Calculated properties

With r2SCAN+rVV10, we obtain for W(NtBu)2(NMe2)2 adsorbed on hydroxylated monoclinic HfO2(-111), with 2.3 terminal OH and 2.3 bridging OH per nm² (coverage 0.57 × 10¹⁴ cm⁻², molecular state) (remark: at best metastable, as a reacted form is lower in r2SCAN+rVV10) a shortest bond from adsorbate N to surface Hf of 2.31 angstrom, a shortest bond from adsorbate W to surface O of 2.18 angstrom, an O-H(surf)···N hydrogen bond length (shortest, H···N) of 2.07 angstrom, a largest adsorption-induced change in W-N bond length of 0.205 angstrom, a largest adsorption-induced change in C-N bond length of 0.029 angstrom and a largest adsorption-induced change in C-H bond length of -0.017 angstrom.